With BLYP, we obtain for an ordered Sr$_{0.5}$Ca$_{1.5}$Zn(110) slab in P4mm (film thickness 10.5 Å) a work function of 1.32 eV. Calculations on a Sn$_{\mathrm{Ga}}$ center (site 2 of 3) in Al1 As2 Ga3 Sb2 in P1 (sublattice concentration 1/12) with TM yield a calculated gap between filled and empty levels of 0.000 eV. Calculations on an In$_{\mathrm{Al}}^{0}$ center in ordered BaIn$_{3.5}$Al$_{0.5}$ in P$\bar{4}$m2 (40-atom supercell, referenced to the pure elements) with MS-PBEl (remark: doubtful: it includes the strain energy of another functional's geometry) yield a defect formation energy of -0.39 eV. Calculations on Al7 Co5 Cu2 in P4/mmm with BEEF-vdW yield a density of states within about 0.4 eV of the Fermi level of 0.418 states/eV per atom. With DFT-PBEsol, we obtain for Cr1 Mn2 Ni5 in I4/mmm (remark: doubtful) a bulk modulus of 198 GPa. With DFT-PBEsol, we obtain for an Ag2 Ni1 O2 Se2 Sr2(100) slab in I4/mmm (film thickness 7.9 Å) a surface energy of 0.85 J/m2. Calculations on Zr substituting for Sc (site 2 of 3) in YSc2InN4 in C2/m (1 in 12) with DFT-HSE06 yield a calculated widest gap near the Fermi level of 1.782 eV and a calculated gap between filled and empty levels of 0.000 eV. Calculations on Ta substituting for Sc in ScZrGa4 in Imm2 (12.5% Ta) with DFT-HSE06 yield a density of states within about 0.4 eV of the Fermi level of 0.282 states/eV per atom. Calculations on In4 Pd1 Zn1 in P4/mmm with PET-OMat-S (machine-learned potential) yield an energy of formation of -0.21 eV/atom. Calculations on a C6 Ta5 Zr1(010) slab in Cmmm (film thickness 6.7 Å) with mTASK yield a density of states within about 0.2 eV of the Fermi level of 0.286 states/eV per atom. Calculations on Sc4AsS3 in I4/mmm with DFT-HSE06 yield a density of states within about 0.2 eV of the Fermi level of 0.396 states/eV per atom. With DFT-r2SCAN, we obtain for a Ta6 V7(10$\bar{1}$1) slab in R$\bar{3}$m (film thickness 12.8 Å) a work function of 4.05 eV. Calculations on a Nb$_{\mathrm{V}}$ center (6-fold site) in B4 Mo3 V3 in C2 (sublattice concentration 1/9) with MACE-MPA-0 (machine-learned potential) yield a substitution energy of 0.20 eV. With DFT-PBEsol, we obtain for a neutral Tc-on-Li antisite in LiTcF6 in Fm-3m (32-atom cell, from the pure elements) a defect formation energy of 4.38 eV. With PET-OMAD-S (machine-learned potential), we obtain for a V$_{\mathrm{Cu}}^{0}$ center (site 1 of 3) in Ba2 Cu4 Sb3 Sn1 in P$\bar{4}$m2 (30-atom supercell, referenced to the pure elements) a defect formation energy of 0.26 eV. Calculations on the (110) surface of Au4Ag7Sb in C2/m (11.2 Å film) with DFT-PBEsol yield a work function of 4.64 eV. With DFT (LDA), we obtain for a Ge$_{\mathrm{Te}}$ center in bismuth oxytelluride (Bi$_{2}$O$_{2}$Te) in I4/mmm (sublattice concentration 1/5) a calculated gap between filled and empty levels of 0.000 eV. Calculations on a C2 O1 Zr3(010) slab in C2/m (film thickness 4.9 Å) with DFT-HSE06 yield a calculated band gap of 0.00 eV. Calculations on an Al4 V5(110) slab in I4/mmm (film thickness 12.2 Å) with DFT-r2SCAN yield a work function of 4.65 eV. Calculations on a Bi$_{\mathrm{Sb}}$ center (site 2 of 2) in S2 Sb1 in C2/m (sublattice concentration 1/12) with r2SCAN+D3(BJ)-ATM yield a calculated widest gap near the Fermi level of 1.355 eV and a calculated gap between filled and empty levels of 1.355 eV. With DFT-r2SCAN, we obtain for a V$_{\mathrm{Ag}}^{0}$ center in Ag1 K1 O2 in Pmmm (supercell of 32 atoms) a calculated widest gap near the Fermi level of 0.285 eV and a calculated gap between filled and empty levels of 0.217 eV. Calculations on an Os2 Pu1 Si2(100) slab in I4/mmm (film thickness 8.2 Å) with DFT (LDA) yield a net moment of 1.00 μB/atom. Calculations on Au2 Ge4 Mg3 in C2/m with DFT-r2SCAN (remark: doubtful) yield a density of states within about 0.4 eV of the Fermi level of 0.289 states/eV per atom. Calculations on a slab model of the (101) surface of Ni1 Ti2 (slab thickness ca. 14 Å, Miller indices {310} in the underlying cubic lattice, Nb substitution at the outermost Ti positions) with DFT-r2SCAN yield a calculated band gap of 0.00 eV.